Calculated properties

Compound, Symmetry, Functional, Surface energy per unit area [J m-2]
cubic As1 Cu3 S4(111) slab, "P-43m, No. 215", r2SCAN+rVV10, 0.0